Simulation summary

| formula | case | functional | result |
|---|---|---|---|
| L10 TiGa | (001) in-plane biaxial strain of +2.4%, no out-of-plane cell relaxation | PET-MAD-S 1.6 (machine-learned potential) | energy relative to the unstrained structure 13.25 meV atom⁻¹; average in-plane normal stress (+ tensile, − compressive) 5.431 GPa |
| ReSSe | sheet | DFT-PBE | N(E) within ~0.2 eV of E_F 0.708 states/eV per atom; average in-plane Young's modulus of the sheet 83.19 N/m |